At the r2SCAN-D4/SMD//B3LYP-D4 with 12 explicit outer waters level, the aqueous equilibrium [Bi(SO4)(H2O)6]⁺ + SO4²⁻ ⇌ [Bi(SO4)2(H2O)6]⁻ (ligand, in any protonation state: sulfate) (remark: the same calculation in ωB97M-V/SMD missed its lab check; the method's mean absolute error on like measurements is 2.9 log units) shows a base-10 logarithm of the binding constant K at 25 °C of 3.5. According to ωB97M-V/C-PCM//B3LYP-D4 with no outer waters, the reaction of [Rh(H2O)6]³⁺ with C2H3O2⁻ in water to give [Rh(C2H3O2)(H2O)5]²⁺ and H2O (ligand, in any protonation state: acetate) (remark: the same calculation in ωB97M-V/SMD missed its lab check) has a base-10 logarithm of the binding constant K at 25 °C of 27.8. At the ωB97M-V/SMD//B3LYP-D4 with 12 explicit outer waters plus a DLPNO-CCSD(T) correction found without them level, the ligand substitution [Pt(C2H8N2)(H2O)2]²⁺ + C2H8N2 ⇄ [Pt(C2H8N2)2]²⁺ + 2 H2O in aqueous medium (ligand, in any protonation state: ethylenediamine) (remark: the same calculation in ωB97M-V/SMD missed its lab check; the method's mean absolute error on like measurements is 2.3 log units; a structure keeps a stray imaginary mode) shows a base-10 logarithm of the binding constant K at 25 °C of 26.5. At the r2SCAN-D4/SMD//B3LYP-D4 with no outer waters level, the complex formation step C2H8N2 + [Bi(C2H8N2)(H2O)5]³⁺ ⇌ [Bi(C2H8N2)2(H2O)4]³⁺ + H2O in aqueous medium (ligand, in any protonation state: ethylenediamine) (remark: the same calculation in ωB97M-V/SMD missed its lab check; the method's mean absolute error on like measurements is 10.1 log units) shows a base-10 logarithm of the binding constant K at 25 °C of 10.1.